First-principles data

- hexagonal Ru in P6$_{3}$/mmc, Si substituting for Ru at the unstable stacking fault for 1/3[1-100] slip on (0001): DFT (r2SCAN) Bader charge of Si (on the site nearest the fault plane) 0.32 e, distance from Si to its nearest atom (on the site nearest the fault plane) 2.582 Å, Bader charge of Si (far from the fault) 0.35 e, distance from Si to its nearest atom (far from the fault) 2.637 Å, relaxation volume (far from the fault) -1.0 Å³
- single gas-phase pair of neutral Ne and Cl atoms, lowest state found, a positive value means Cl is the positive end of the dipole: scalar-relativistic r2SCAN dipole moment (0.4 Å apart) 0.17 D, dipole moment (0.45 Å apart) -0.34 D, dipole moment (0.5 Å apart) -0.30 D, dipole moment (0.6 Å apart) -1.15 D, dipole moment (0.7 Å apart) -1.83 D, dipole moment (0.8 Å apart) -1.97 D
- ferroelectric LiTaO$_{3}$ in R3c, point defect Zr$_{\mathrm{Li}}$: DFT (r2SCAN) (remark: the spin is unsure) unpaired electrons (charge +3) 0.0, unpaired electrons (charge +2) 1, unpaired electrons (charge +1) 0.0
- clean (110) facet of W, butanal adsorbed, 1.13 nm² surface unit cell: r2SCAN+rVV10 molecular adsorption energy (negative if bound) -2.76 eV
- Si$_{2}$H$_{6}$(ads) → SiH$_{3}$SiH$_{2}$(ads) + H(ads) on hexagonal MoSi$_{2}$(10-11) (Si termination): optB88-vdW//rev-vdW-DF2 (remark: not checked against measurements; a bond is so stretched that an adsorbate may be little more than its pieces) reaction energy (each species adsorbed separately) -0.91 eV
- freestanding Hf$_{0.5}$Zr$_{0.5}$O$_{2}$ membrane with (100) faces and 6 cation layers, derived from the antipolar orthorhombic Pbca polymorph, indexing cell 10.0 × 5.2 × 5.1 Å, alternate-plane Hf/Zr order, substitution per face: 2 NH for O per 27 Å²: LDA on r2SCAN+rVV10 geometries (remark: not checked against measurements) surface energy (mean of both faces, relative to the crystal and free NH3 and H2O at 0 K) 2.97 J/m², energy relative to the bulk monoclinic (P21/c) phase and free NH3 and H2O at 0 K 845.6 meV per cation, energy of the crystal that it was cut from relative to the bulk monoclinic (P21/c) phase 26.8 meV per cation, energy change from the bare film (per O replaced by NH, taking up NH3 and giving off H2O, negative if favorable) 0.758 eV
- S substituting for Si at the coincidence interface of C54 TiSi2(001) with Ru(0001), substituting on the most open Si site, one solute atom per 0.79 nm², matched at 1:3 surface cells, rotated by 29.9°, Ru strained by 2% and 1.4%, with a the shortest axis and c the longest: DFT (r2SCAN) (remark: not checked against measurements; an idealized interface, with no sites tried inside the Ru) segregation energy from a substitutional site in bulk TiSi2 (negative if bound) -0.19 eV
- zincblende BAs, point defect Co$_{\mathrm{B}}$, global-minimum configuration found for each charge state: hybrid DFT (HSE06) (remark: not checked against measurements) transition level above the valence band top at a hydrostatic volume change of -1.5% (0/-1) 0.357 eV, transition level above the valence band top at a hydrostatic volume change of +1.5% (0/-1) 0.327 eV, transition level above the valence band top at -2% biaxial strain in the (001) plane in the most favourable orientation (0/-1) 0.366 eV, transition level above the valence band top at +2% biaxial strain in the (001) plane in the most favourable orientation (0/-1) 0.280 eV, transition level above the valence band top at +1% strain under uniaxial stress along [110] in the most favourable orientation (0/-1) 0.328 eV
- gaseous Nb(SH)3, name: tris(sulfanyl)niobium: ωB97X-D3(BJ) (remark: the neutral has a lower form) Nb-S distance (center to ligand) 2.342 Å, smallest S-Nb-S angle 114 degrees, largest S-Nb-S angle 121 degrees
- rebonded SB steps on clean Si(001)-(2×1), reaction Ge2H6(g) → Ge2H5* + H* (dissociative adsorption) at two neighbouring rebonded atoms at a step's foot (bare Si and bare Si), surface cell area 4.73 nm²: r2SCAN+rVV10 (remark: this method missed its lab check on barriers; a structure isn't fully relaxed; the steps were kept buckled, though a level form with spins is lower in some methods) reverse barrier 2.13 eV
- cubic Rh in Fm-3m, tensile axis ∥ [210], all other σ$_{ij}$ = 0: DFT (r2SCAN) strain energy (at 11.2% tensile strain) 138.9 meV/atom, strain energy (at 12.5% tensile strain) 160.1 meV/atom
- Al at the Σ5 (310)[001] symmetric tilt grain boundary in fcc Cu, 1.24 solute atoms per nm²: RPBE (remark: the same calculation in r2SCAN missed its lab check) segregation energy from its most stable site in bulk Cu (negative if bound) (most stable site) -0.10 eV
- single gas-phase pair of neutral Al and In atoms, lowest-energy state found, zero impact parameter, as a function of c.m. collision energy: scalar-relativistic PBE0 (remark: not checked against measurements) distance of closest approach (at 1000 eV) 0.531 Å, distance of closest approach (at 3000 eV) 0.3599 Å
- Ni_3/hydroxylated α-Al$_{2}$O$_{3}$(0001) with 15.3 μ-OH per nm², minimum-energy configuration found, non-reacted with the surface: rev-vdW-DF2 (remark: the same calculation in r2SCAN+rVV10 missed its lab check) binding energy per atom against isolated adatoms (positive if bound) 1.08 eV, energy per atom relative to the bulk metal 2.48 eV
- P substituting for Al at the coincidence interface of RhAl(110) with O-terminated α-quartz SiO2(0001), substituting on the most open Al site, one solute atom per 1.25 nm², matched at 10:6 surface cells, rotated by 0°, SiO2 strained by 0.9% and -1.1%: DFT (r2SCAN) (remark: not checked against measurements; an idealized interface, with no sites tried inside the SiO2; the partner has distorted) segregation energy from a substitutional site in bulk RhAl (negative if bound) -1.58 eV
- cubic Al in Fm-3m, surface step with line direction [011] on the (100) plane, one atomic layer in height, derived from (7 -1 1) without reconstruction, steps separated by terraces of width 9.9 Å: LDA on rescaled PBEsol geometries (remark: the same calculation in r2SCAN+rVV10 missed its lab check; not converged with the slab's thickness or the k-mesh) step formation energy per period 119 meV, step formation energy per length 42.2 meV/Å
- oxygen interstitial defect in a-In-Ga-O, In/Ga = 1/2, ε$_{F}$ at the CBM, chemical potential from ½O$_{2}$, site with a peroxo group for q = 0, binding Ga (1.83 Å) and In (2.26 Å) through one O, and two In (2.14, 2.45 Å) through the other: hybrid DFT (HSE06) (remark: a learned potential made the glass; not checked against measurements, and a related check on crystals missed; one site in one model) formation energy (charge 0) 1.00 eV
- single gas-phase pair of neutral O and Sr atoms, lowest-energy state found, zero impact parameter, as a function of c.m. collision energy: scalar-relativistic MP2 (remark: not checked against measurements) distance of closest approach (at 1000 eV) 0.4274 Å, distance of closest approach (at 3000 eV) 0.2774 Å
- one He atom on free-standing graphene with a ten-atom hole (two fused rings) whose 8 rim atoms each carry one H: r2SCAN+rVV10 (remark: r2SCAN+rVV10 missed its lab check on the few such cases measured) energy relative to the free gas (at the transition state for passing through) 0.084 eV, adsorption energy (in its physisorption well, negative if bound) -0.013 eV, barrier to pass through the sheet from its physisorption well 0.098 eV
- gaseous hfac⁺, singlet, rearranged, cation of: the neutral radical of the hexafluoroacetylacetonato ligand: ωB97X-D3(BJ) (remark: the ion is at best metastable) shortest C-O distance 1.187 Å, shortest C-C distance 1.432 Å, shortest C-H distance 1.099 Å, shortest C-F distance 1.310 Å
- quartz (SiO$_{2}$) in P3$_{2}$21, (Mg$_{\mathrm{Si}}$ + As$_{\mathrm{Si}}$) complex, charge 0, spin 1/2, about C1 symmetry, nucleus: Si with 4 O at 1.61 to 1.63 Å, 3.77 Å from the atom with the most spin: hybrid DFT (HSE06) (remark: HSE06, which gave the structure, may spread the hole too far; the isotropic part lacks core polarization) isotropic ²⁹Si hyperfine coupling a 15.1 MHz, axial ²⁹Si hyperfine coupling b (A∥ = a + 2b) -1.30 MHz
- 3C-SiC in F-43m, Ru migration by the interstitial mechanism, path: the lowest for long-range travel, charge +2: DFT (PBEsol) (remark: a rival form or path lies close; not checked against measurements) lowest principal value of the saddle's elastic dipole less the ground state's orientation average (positive if it expands the crystal) -3.2 eV, middle principal value of the saddle's elastic dipole less the ground state's orientation average (positive if it expands the crystal) 3.1 eV, highest principal value of the saddle's elastic dipole less the ground state's orientation average (positive if it expands the crystal) 12.0 eV
- low-density a-InGaZnO$_{4}$ model with ρ = 5.53 g·cm⁻³, O atom (bonded to 1 In, 1 Ga and 2 Zn at 1.89 to 2.17 Å), sample 3, generated by quenching, no defect introduced: HSE06 on r2SCAN geometries (remark: such values missed their lab check; a learned potential made the glass) quadrupole coupling C_Q of ¹⁷O 2.62 MHz
- unimolecular decomposition of the free SnCl$_{3}$(NH$_{2}$) cation to Cl + SnCl$_{2}$(NH$_{2}$)⁺: ωB97M-V//ωB97X-D3(BJ) (remark: not checked against measurements) dissociation energy at 0 K 1.90 eV
- Si–Cl bond cleavage in SiCl$_{2}$(OH)-Cl by F⁻ in aqueous solution, extra explicit waters: 3, etchant: 1 M, mechanism: associative: ωB97M-V/SMD//B3LYP-D4 (remark: this method missed its lab check) Gibbs energy of the reactant complex relative to the separated reactants (25 °C) 7.1 kJ/mol, Gibbs energy of the first transition state relative to the separated reactants (Si-F forms, 25 °C) 34.2 kJ/mol, Gibbs energy of the intermediate relative to the separated reactants (adduct, 25 °C) -34.6 kJ/mol, Gibbs energy of the second transition state relative to the separated reactants (Si-Cl breaks, 25 °C) -32.1 kJ/mol, Gibbs energy of the product complex relative to the separated reactants (25 °C) -61.6 kJ/mol
- the gas-phase dissociative ionization e⁻ + GeBr2I2 → GeBrI2⁺ + Br + 2 e⁻: PBE0-D3(BJ)//ωB97X-D3(BJ) (remark: not checked against measurements) thermochemical threshold energy at 0 K 10.71 eV
- wurtzite GaN with Zn on 8.33% of the cation sites and O on 8.33% of the anion sites, stress-free, one quasi-random Ga44Zn4N44O4 cell, lowest unconstrained path found for polarization reversal in 48 formula units: DFT (r2SCAN) (remark: not checked against measurements) switching barrier 107.0 meV per formula unit
- Ir interstitial in a-Cu$_{50}$Ta$_{50}$, relaxed from the largest voids, site-averaged: DFT (r2SCAN) (remark: not checked against measurements; a learned potential made the glass) solution energy (against bulk Ir) -0.66 eV
- AlN(0001) with 75% of the surface Al atoms terminated by NH$_{2}$ and 25% by NH$_{3}$, after replacement of 6.0 NH$_{2}$/nm² with Cl, surface unit cell of 1.00 nm²: r2SCAN+rVV10 (remark: a rebuilt layer, which a real surface needn't reach; the polar slab has an unscreened field) shift of the vacuum level from the unmodified surface (against the potential deep in the slab) 2.15 eV
- wurtzite GaN in P6$_{3}$mc, (N$_{\mathrm{i}}$ + S$_{\mathrm{N}}$) complex, charge 0, Cs symmetry, atom: the defect's N, with 1 S and 3 Ga as neighbours: DFT (r2SCAN) on-site force constant (stiffest axis, with all other atoms held) 32.3 eV/Å², on-site force constant (middle axis, with all other atoms held) 29.9 eV/Å², on-site force constant (softest axis, with all other atoms held) 7.26 eV/Å²
- reaction Mo(C6H6)2(g) + 6 O2(g) → Mo(s) + C6H6(g) + 6 CO2(g) + 3 H2(g): ωB97M(2) with measured sublimation enthalpies (remark: the same calculation in ωB97M-V missed its lab check) reaction enthalpy at 298 K -26.18 eV
- monoclinic HfO$_{2}$ in P2$_{1}$/c, point defect Ag$_{\mathrm{Hf}}$, total magnetization (μB): 1 for q = -2, 0 for q = -3: DFT (r2SCAN) (remark: the host also self-traps holes; such values missed their lab check) emission width at 0 K (hole capture at charge -3) 0.42 eV